Simulation summary

According to HSE06, MoBiO4 (space group Pnc2) has a maximum site-projected spin moment of 0.807 Bohr magnetons.
According to LDA, Sb5As3Se12 (space group Pm) (remark: doubtful: it includes the strain energy of another functional's geometry) has a mixing energy relative to Sb$_2$Se$_3$ and As$_2$Se$_3$ in the Pnma structure of 12.84 meV/atom.
According to mBEEF, a sheet of CoO$_8$Cl$_2$ (space group #148) (2L) has a computed E$_{gap}$ of 1.8 eV.
According to r²SCAN, a sheet of HfSSe (space group C2/m) (1 layer) has an average electron effective mass of 0.36 m0.
According to HISS, the (010) surface of Ga2AlBAs4 (space group Cm) (9.6 Å film) has an ionization potential of 5.7 eV.
At the vdW-DF-cx level, the neutral In vacancy (VIn) in Bi$_2$In$_2$Sr$_2$As (space group #12) (28-site supercell) shows a density of states N(E) averaged over approximately E$_F$ ± 0.4 eV of 0.340 states/eV per atom.
According to r²SCAN, a Mg dopant on a Sc site (MgSc) (12-fold site) in Pd$_4$Sc$_5$Si$_6$ (space group #12) (1 out of 10) has a substitutional energy of 1.8 eV.
According to r²SCAN, a Hf dopant on a Gd site (HfGd) in fergusonite gadolinium tantalate (space group #15) (1 out of 4) has a computed largest energy gap near the Fermi level of 3.768 eV and a computed occupied-unoccupied gap of 0.222 eV.
According to PBEsol, the (010) surface plane of NiPt$_3$Co$_4$ (space group #71) (slab thickness = 3.7 Å) has a computed E$_{gap}$ of 0.0 eV.
According to r2SCAN+rVV10, the (110) surface plane of zinc-blende boron phosphide (slab thickness = 4.8 Å) (remark: doubtful) has a vacuum work function of 6.0 eV.
According to r²SCAN, the (001) surface plane of Cu$_2$Co (space group #10) (slab thickness = 18.5 Å) has a vacuum work function of 4.9 eV.
At the HSE06 level, B substituting for C (site 1 of 3) in SnSi5C3Ge3 (space group Pmm2) (1 in 12) (remark: doubtful: it includes the strain energy of another functional's geometry) shows a substitutional energy of -0.8 eV.
According to r²SCAN, a neutral interstitial H atom ($\mathrm{H_{i}}$) in NbSc$_2$Ba$_3$O$_9$ (space group #164) (30-site supercell) has a density of states N(E) averaged over approximately E$_F$ ± 0.4 eV of 0.419 states/eV per atom.
At the PBEsol level, the (110) surface plane of Ir$_2$La$_3$Ca$_2$ (space group #12) (slab thickness = 3.7 Å) shows a density of states N(E) averaged over approximately E$_F$ ± 0.2 eV of 0.937 states/eV per atom.
In experiments on NiTe (P63/mmc), a = 3.965, c = 5.358 Å (NiAs type, 298 K) and the density is 8.5 g/cm³ (NiAs type, X-ray density, X-ray powder diffraction). According to PBEsol, hexagonal nickel(II) telluride has a cell parameter a of 3.970 Å, a lattice parameter c of 5.180 Å, a D$_{calc}$ of 8.749 g/cm^3, a ⟨d$_{NN}$⟩ of 2.611 Å and an avg. distance from Ni to its 6 NNs of 2.619 Å.
According to rVV10+SOC, the (010) surface plane of ReUB$_4$ (space group #65) (slab thickness = 9.3 Å) (remark: doubtful: it includes the strain energy of another functional's geometry) has a surface energy per unit area of 2.9 J/m2.
According to PBEsol, Hg$_2$GeSiP$_4$ (space group #82) has a direction-averaged hole mass m$_h$ (harmonic mean) of 0.136 m0, a Hill-averaged shear modulus G$_H$ of 40.73 GPa, a VRH-averaged elastic modulus E of 104.4 GPa, an elastic stiffness constant C$_{11}$ of 117.8 GPa, an elastic stiffness constant C$_{12}$ of 60.14 GPa and an elastic stiffness constant C$_{13}$ of 62.70 GPa.
At the r2SCAN+SOC level, the (101) surface plane of Cu$_2$SiSe$_4$ (space group #121) (slab thickness = 14.2 Å) (remark: doubtful: it includes the strain energy of another functional's geometry) shows a surface energy per unit area of 0.3 J/m2.
At the PBEsol level, the neutral P vacancy (VP) in Cu$_2$Ca$_2$PAs (space group #187) (24 atoms per supercell, pure elements as reference) shows a formation energy E$_f$ of 3.8 eV.
According to r²SCAN, Mn$_2$FeV$_3$Ge$_2$N$_2$ (space group #42) has a magnetic moment of 0.6 Bohr magnetons per atom.
According to r2SCAN+D3(BJ), the (110) surface plane of SnMoTi (space group #139) (slab thickness = 4.4 Å) has a computed E$_{gap}$ of 0.0 eV.
At the r²SCAN level, the (100) surface plane of Mo$_6$Ta (space group #139) (slab thickness = 4.7 Å) shows a ⟨d$_{NN}$⟩ of 2.544 Å, a film thickness t from the outermost nuclear positions of 3.047 Å and a smallest interatomic separation of 2.258 Å.
According to SevenNet-l3i5 (machine-learned potential), Sc$_6$TeSe (space group #38) has a Hill-averaged shear modulus G$_H$ of 19.73 GPa, a VRH-averaged elastic modulus E of 53.67 GPa, a maximum phonon frequency at Γ (simulation cell) of 218.1 1/cm, a mixing energy relative to Sc$_3$Se and Sc$_3$Te in the Cmcm structure of 3.099 meV/atom, a Poisson's ratio (Hill) of 0.360 and a longitudinal sound velocity v$_l$ (polycrystalline) of 4.580 km/s.
At the r²SCAN level, an Ag dopant on a Cd site (AgCd) in stannite copper cadmium germanium selenide (space group #121) (1 out of 5) shows a cell parameter a of 5.769 Å, a lattice parameter c of 11.04 Å, a mean distance between the dopant and its 4 nearest neighbours of 2.627 Å and a relative change in mean atomic volume of -0.509 %.